DFT results

r2SCAN+rVV10 run on C6H8CdCl2N2 (P2_1/m, monoclinic) finished: effective electron mass in the b direction = 0.55 m_0, electron effective mass at 2° from the normal to the bc plane = 0.84 m_0, electron effective mass m_e* at 2° from c = 1.9 m_0
r2SCAN run on potassium stannate trihydrate (R-3, rhombohedral) finished: electron mass m* in the basal (ab) plane = 0.45 m_0, electron effective mass along c = 0.43 m_0
r2SCAN+rVV10 run on Cs4AsBr (C2/c, monoclinic) finished: conduction-band effective mass at 3° from [10−1] = 0.24 m_0, effective electron mass in the b direction = 0.25 m_0, electron effective mass in a direction tilted 21 degrees from the perpendicular to the ab plane = 0.32 m_0
r2SCAN+rVV10 run on ordered Ag2Se0.5S0.5 (I4_1md, tetragonal) finished: electron mass m* in the basal (ab) plane = 0.31 m_0, electron effective mass along c = 0.17 m_0
r2SCAN+U run on K5Ti3F14 (P4/mnc, tetragonal) finished: electron mass m* in the basal (ab) plane = 32 m_0
r2SCAN+rVV10 run on C4H8AgN3S (P21/m) finished: electron effective mass at 6° from the normal to the bc plane = 2.5 m_0, effective electron mass in the b direction = 10 m_0, electron effective mass m_e* at 6° from c = 10 m_0
r2SCAN run on BiZn2ScO6 (R3) finished: electron mass m* in the basal (ab) plane = 0.37 m_0, electron effective mass along c = 0.42 m_0
r2SCAN+U run on TlSn2VF8 (P-1, triclinic) finished: electron effective mass in a direction tilted 5 degrees from the perpendicular to the ab plane = 4.8 m_0, conduction-band effective mass at 8° from [1−10] = 46 m_0, conduction-band effective mass at 9° from [110] = 49 m_0
r2SCAN+rVV10 run on C2H7N3O3 (Pna2_1, orthorhombic) finished: effective electron mass in the b direction = 3.3 m_0, electron effective mass along c = 22 m_0, effective mass of electrons along the crystallographic a axis = 22 m_0
r2SCAN run on HoTmO2(CN2) (P3m1) finished: electron mass m* in the basal (ab) plane = 0.58 m_0, electron effective mass along c = 1.2 m_0
r2SCAN+U run on ZnPaMo2O8 (I-4, tetragonal) finished: electron mass m* in the basal (ab) plane = 4.4 m_0, electron effective mass along c = 8.3 m_0
r2SCAN run on Pr2(C2O4)(HPO3)2·4H2O (P-1) finished: electron effective mass along [011] = 8.4 m_0, electron effective mass at 3° from the normal to the bc plane = 49 m_0
r2SCAN run on ordered Hf0.5Zr0.5CoSb (Pm, monoclinic) finished: effective electron mass in the b direction = 1.4 m_0, electron effective mass in a direction tilted 2 degrees from the a axis = 1.4 m_0, electron effective mass in a direction tilted 2 degrees from the perpendicular to the ab plane = 1.5 m_0
r2SCAN+U+rVV10 run on RbCo2CrCl8 (R-3, rhombohedral) finished: electron mass m* in the basal (ab) plane = 19 m_0
r2SCAN run on CaAsP (C2, monoclinic) finished: effective electron mass in the b direction = 0.38 m_0, electron effective mass in a direction tilted 3 degrees from the perpendicular to the ab plane = 0.54 m_0, electron effective mass in a direction tilted 3 degrees from the a axis = 1.1 m_0
r2SCAN run on Y3AsO6 (Cmc2_1, orthorhombic) finished: effective mass of electrons along the crystallographic a axis = 1.8 m_0, effective electron mass in the b direction = 2.4 m_0, electron effective mass along c = 4.7 m_0